First-principles data

With r²SCAN, we obtain for MgPdO3 (R3c) an energy above hull of 33 meV/atom, a cohesive energy of 4.35 eV/atom and a density of 5.74 g/cm³.